Simulation summary

AM05 run on trigonal Mn2Sb2Sr [No. 164], +1% biaxial strain parallel to (0001) (remark: not the ground state) finished: net magnetic moment = 1.39 μB/atom
mBEEF run on hexagonal Co5Ti [No. 189] (remark: doubtful) finished: net magnetic moment = 1.04 μB/atom
PBEsol+SOC run on tetragonal Cl4Fr2I2Mn [No. 139] finished: net magnetic moment = 0.34 μB/atom
HSE06 run on NiPd5 [P-62m] finished: net magnetic moment = 0.50 μB/atom
HSEsol run on rhombohedral MnVZr2 [No. 166], same cell size and shape as Zr2VW finished: net magnetic moment = 0.95 μB/atom
PBEsol+SOC run on trigonal Ge2MnSeTe2 [No. 156] (remark: not the ground state) finished: net magnetic moment = 0.83 μB/atom
PBEsol+SOC run on VMnIrNi [Pmmm] (remark: doubtful) finished: net magnetic moment = 0.45 μB/atom
vdW-DF2 run on orthorhombic copper germanate [No. 51], +1% biaxial strain parallel to (001) (remark: not the ground state) finished: net magnetic moment = 0.00 μB/atom
HSE12s run on rhombohedral Ag3Ni2 [No. 166] (remark: doubtful: the run may have ended in a false, metastable or unconverged electronic or spin state) finished: net magnetic moment = 0.50 μB/atom
vdW-DF run on TiRuNiZn [Pmmm], on the lattice of ScRuNiZn finished: net magnetic moment = 0.00 μB/atom
rMS-RPBEl run on L21 AlCo2Fe, -1% biaxial strain parallel to (001) finished: net magnetic moment = 1.25 μB/atom; vs experimental value: unstrained AlCo2Fe (L2_1, Fm-3m): saturation moment per atom = 1.32 μB (4 K)
PBEsol run on Cs2KCuF6 [Fm-3m], -2.4% biaxial strain in the (111) plane finished: net magnetic moment = 0.20 μB/atom
PBEsol+SOC run on trigonal S2Se2SnV [No. 164] finished: net magnetic moment = 0.17 μB/atom
r²SCAN+rVV10 run on BaSrCaFeO5 [Imm2] finished: net magnetic moment = 0.30 μB/atom
mTASK run on chalcopyrite AgFeSe2 [No. 122] finished: net magnetic moment = 0.00 μB/atom
SCAN+rVV10 run on tetragonal AgCoMg2 [No. 123], same cell size and shape as Mg2PtAg finished: net magnetic moment = 0.43 μB/atom